DFT results

| Formula | Symmetry | System | Theory | Remark | Result |
|---|---|---|---|---|---|
| H3LiMg (11-20) | R-3 | 7.4-Å-thick slab | vdW-DF-cx | - | electron affinity χ 1.80 eV |
| SiTaTe | P4/nmm | neutral Si_Ta, calculated in a cell of 24 atoms | rVV10 | - | N(E) within ~0.4 eV of EF 0.410 states/eV per atom |
| Hf2N8TaZr5 | P1 | - | PBEsol | - | N(E) within ~0.4 eV of EF 0.272 states/eV per atom |
| okayamalite (B2Ca2O7Si) | - | (1 0 0)-oriented surface, 3.5-Å-thick slab | r2SCAN+D4 | - | surface energy per unit area 1.15 J/m2 |
| Na2ThAs2 | P-3m1 | (10-11) surface, 10.3 Å film | HSE06 | - | computed smallest direct gap 0.539 eV |
| O7SeTe2 | Pmn2_1 | 2D sheet, thickness of 2 layers | HSE06+D3(BJ) | - | computed band gap 4.48 eV |
| RhNiSi4 | R-3m | (11-20) surface, 3.9 Å film | r2SCAN | - | N(E) within ~0.2 eV of EF 0.402 states/eV per atom |
| Mg6Pt2Ag | P-3m1 | (10-10) surface, 11.9 Å film | r2SCAN | - | surface energy per unit area 1.13 J/m2 |
| FePtSb2Ti2 | I-42d | - | PBEsol | - | Hill-averaged shear modulus GH 65.78 GPa; Young's modulus (Voigt–Reuss–Hill average) 173.1 GPa; C11 245.4 GPa; C12 117.7 GPa; C13 108.6 GPa |
| Sc2Se (1 0 0) | Pnma | 3.6-Å-thick slab | vdW-DF3-opt1 | - | computed band gap 0.00 eV |
| rock-salt ScSe | Fm-3m | Rh substituting for Sc, 1 in 16 | HSE06 | - | N(E) within ~0.4 eV of EF 0.437 states/eV per atom |
| Fe2Ta2TiV | C2/m | - | AM05 | - | N(E) within ~0.4 eV of EF 1.108 states/eV per atom |
| WMoS3Se | Imm2 | V substituting for Mo (site 1 of 2), 1 in 4 | LDA | - | computed widest DOS gap near the Fermi level EF 0.620 eV; computed energy gap between occupied and unoccupied states 0.000 eV |
| AsMg2P3Si2 | C2 | - | PBEsol | - | bulk modulus B 72 GPa |
| NbPt2 | I4/mmm | - | MACE-MPA-0 (machine-learned potential) | without LO-TO splitting | maximum zone-center phonon frequency (no LO-TO splitting) 181 cm⁻¹ |
| Pd5Zr3 | P4/mmm | - | PET-MAD-S 1.6 (machine-learned potential) | - | lowest q = 0 optical phonon frequency ν_opt (minus sign if imaginary) 59.39 cm⁻¹ |
| TiY8 | I4/mmm | - | optPBE-vdW | doubtful: it includes the strain energy of another functional's geometry | enthalpy of formation 0.11 eV atom⁻¹ |
| Sb8Te3 | C2/m | neutral v_Sb (site 2 of 4), 33-site supercell, μ_Sb at the Sb-rich limit | PET-OMAD-S (machine-learned potential) | doubtful: it includes the strain energy of another functional's geometry | formation energy E_f 1.42 eV |
| GaHf4Zn (1 0 1) | P4/mcc | 6.1-Å-thick slab | HSE06 | - | N(E) within ~0.2 eV of EF 0.682 states/eV per atom |
| BaGe4Ni2SrZn2 | C222 | - | PBEsol | - | Ba–neighbour distance averaged over the 16 closest atoms 3.338 Å |
| MgMnCu2S4 | I-42m | (100) surface, 8.0 Å film | PBEsol | - | E_vac − E_VBM 4.62 eV |
| C2InSnY4 | P-6m2 | - | LDA | - | N(E) within ~0.4 eV of EF 0.581 states/eV per atom |
| Cd2HgSeTe2 | Cmc21 | - | HSE12 | - | computed smallest direct gap 1.247 eV |
| Ba2SrSn2Sb4 | C2/m | (010) surface, 5.3 Å film | PBEsol | - | surface energy per unit area 0.44 J/m2 |
| LaMn4Si4Y | P4/mmm | neutral Si_Mn, calculated in a cell of 30 atoms | HSE06 | - | N(E) within ~0.4 eV of EF 0.377 states/eV per atom; degree of spin polarisation around EF -38.46 %; total spin moment ms of the cell 39.52 μB; largest local magnetic moment (spin contribution) 3.759 μB |
| Ga2In3Mg4 | - | (110)-oriented film, thickness ≈ 8 Å, indices referred to the ordered cell, Al substituted for the outermost In | LDA | - | N(E) within ~0.2 eV of EF 0.322 states/eV per atom |
| Mo2Nb6Ta (0 0 1) | C2/m | 9.2-Å-thick slab | PBEsol | - | electron work function 3.77 eV |
| Au4BaSr (1 0 0) | Immm | 7.1-Å-thick slab | HSE06 | doubtful: it includes the strain energy of another functional's geometry | surface energy per unit area 0.68 J/m2 |
| Pt5Rh | - | (100)-oriented film, around 10 angstroms thick, outermost platinum swapped out for iridium | optB88-vdW | - | N(E) within ~0.2 eV of EF 1.691 states/eV per atom |
| Co3IrRh4Ti4 | P2/c | - | MACE-MPA-0 (machine-learned potential) | - | alloy formation enthalpy from the P2/c parent compounds TiIrRh and TiCoRh 6.077 meV per atom |
| AlInPSb (11-20) | R3m | 10.5-Å-thick slab | LDA | doubtful: it includes the strain energy of another functional's geometry | surface energy per unit area 0.43 J/m2 |
| MoS2Se2V | Pm | neutral S_Mo (next to 4 S and 2 Se), relative to the pure elements, supercell of 24 atoms | LDA | doubtful: it includes the strain energy of another functional's geometry | formation energy E_f 5.12 eV |